At the DFT (r2SCAN) level, CsKCeF6 (#163) shows a cesium 5p occupation number per atom of 6.0, a Cs 5p-band center vs. VBM (occupied states) of -3.94 eV, a potassium 3p occupation number per atom of 6.0, a K 3p-band center vs. VBM (occupied states) of -9.11 eV, a cerium 5d occupation number per atom of 1.2 and a Ce 5d-band center vs. VBM (occupied states) of -1.51 eV.